β-InSe [P6$_{3}$/mmc], substitutional Cl impurity at the Se site, 1/16 substitution | r2SCAN+D4 (remark: doubtful: it includes the strain energy of another functional's geometry) | substitution energy E$_{sub}$: 0.49 eV
PtPd2 [P-3m1], Ru substituting for Pd (next to 12 Pd), 1 in 16 | LDA (remark: doubtful: it includes the strain energy of another functional's geometry) | substitution energy E$_{sub}$: 0.55 eV
CdAl2SO3 [R-3m], In substituting for Cd, 1 in 4 | GGA-PBEsol | substitution energy E$_{sub}$: 0.20 eV
orthorhombic MgGeN$_{2}$ [Pna2$_{1}$], substitutional In impurity at the Mg site, 1/8 substitution | SevenNet-0 (machine-learned potential) | substitution energy E$_{sub}$: 2.40 eV